Computed values

compound; symmetry; theory; result
Ba3Pd2; P-3m1; r2SCAN, from the optical spectrum; plasma frequency of the conduction electrons 2.27 eV
AlSiC2; P-4m2; G0W0 from r2SCAN; "G0W0 electron inelastic scattering length at 5 eV 3.4 nm; G0W0 hole lifetime at 2 eV 1.8 fs; hole λ_inel (2 eV, G₀W₀) 1.1 nm"
MgCu3S8; R-3; r2SCAN; calculated E_gap 0.0 eV
Rb3AgAu3; Cmcm; r2SCAN+rVV10; atomic volume 31 Å3/atom
BiGeTe3; P-31m; r2SCAN+rVV10; formation energy per atom -0.2 eV/atom
Nb2ZrN; P4/nmm; linear response in r2SCAN; λ 1.02
chalcopyrite SnMgAs2; -; r2SCAN+rVV10; "frequency shift per unit pressure of the highest Gamma-point phonon 8.43 cm⁻¹ per GPa; mode Grüneisen parameter of the highest-frequency zone-center phonon 1.58; pressure slope dν/dP of the highest-wavenumber Raman band 8.43 cm⁻¹ per GPa; lowest Grüneisen coefficient of Brillouin-zone-centre vibrations with frequencies exceeding 50 cm⁻¹ -2.24; bulk modulus B under hydrostatic conditions 55 GPa; maximum phonon frequency ω_max at the Gamma point (no NAC) 294 cm-1"
PdBi2; I4/mcm; r2SCAN+rVV10; formation energy per atom -0.2 eV/atom